* orthorhombic HfO2 (hafnium dioxide) (Pca21), complex formed by a fluorine-for-oxygen substitution and a fluorine-for-oxygen substitution, charge -1, spin 1/2, on the O site with 3 Hf at a mean 2.10 Å and the O site with 4 Hf at a mean 2.18 Å, about C1 symmetry, nucleus: Hf with 6 O at 2.09 to 2.26 Å, 3.19 Å from the atom with the most spin: hybrid DFT (HSE06) (remark: this charge is never the stable one; the electron may be partly the host's own) local spin population from Voronoi analysis 0.185 electrons, site-projected net spin of p character (PAW sphere) 0.002 electrons, d contribution to the site's PAW-sphere spin magnetisation 0.137 electrons